DFT results

[PBEsol on rescaled r2SCAN geometries] ditantalum carbide (Ta2C) [P-3m1, no. 164], B bound to the C vacancy (remark: not checked against measurements): base-10 logarithm of the number of vacancies per host atom needed to bind half of the boron atoms at 100 °C = -35.8, base-10 logarithm of the number of vacancies per host atom needed to bind half of the boron atoms at 400 °C = -19.9, base-10 logarithm of the number of vacancies per host atom needed to bind half of the boron atoms at 800 °C = -12.5
[PBEsol on rescaled r2SCAN geometries] TiAlN2 [I41/amd, no. 141], B bound to the Ti vacancy (remark: not checked against measurements; the lone vacancy reconstructs, with one Al atom moved from its own site to a site of Ti): base-10 logarithm of the number of vacancies per host atom needed to bind half of the boron atoms at 100 °C = -55.3, base-10 logarithm of the number of vacancies per host atom needed to bind half of the boron atoms at 400 °C = -30.7, base-10 logarithm of the number of vacancies per host atom needed to bind half of the boron atoms at 800 °C = -19.3
[r2SCAN+rVV10 on rescaled r2SCAN geometries] Ti2CN [I41/amd, no. 141], B bound to the Ti vacancy (remark: not checked against measurements): base-10 logarithm of the number of vacancies per host atom needed to bind half of the boron atoms at 100 °C = -60.4, base-10 logarithm of the number of vacancies per host atom needed to bind half of the boron atoms at 400 °C = -33.7, base-10 logarithm of the number of vacancies per host atom needed to bind half of the boron atoms at 800 °C = -21.3
[r²SCAN] MoSi2 [I4/mmm], B trapped at a vacancy of Si (remark: not checked against measurements): base-10 logarithm of the number of vacancies per host atom needed to bind half of the boron atoms at 100 °C = -39.4, base-10 logarithm of the number of vacancies per host atom needed to bind half of the boron atoms at 400 °C = -22.3, base-10 logarithm of the number of vacancies per host atom needed to bind half of the boron atoms at 800 °C = -14.4
[r2SCAN+rVV10 on rescaled r2SCAN geometries] vanadium aluminium carbide (V2AlC) [P63/mmc, no. 194], B bound to the V vacancy (remark: not checked against measurements): base-10 logarithm of the number of vacancies per host atom needed to bind half of the boron atoms at 100 °C = -25.2, base-10 logarithm of the number of vacancies per host atom needed to bind half of the boron atoms at 400 °C = -13.9, base-10 logarithm of the number of vacancies per host atom needed to bind half of the boron atoms at 800 °C = -8.7